Simulation summary

r2SCAN predicts that a neutral indium-on-strontium antisite (5-fold site) in SnIn5Sr3Ba2 (P-6m2, hexagonal) (33-atom supercell, elemental reference states) has a formation enthalpy of 1.47 eV.

PBEsol gives a neutral Se vacancy in Be2SeTe (P-4m2) (32-atom cell, from the pure elements) a formation enthalpy of 4.89 eV.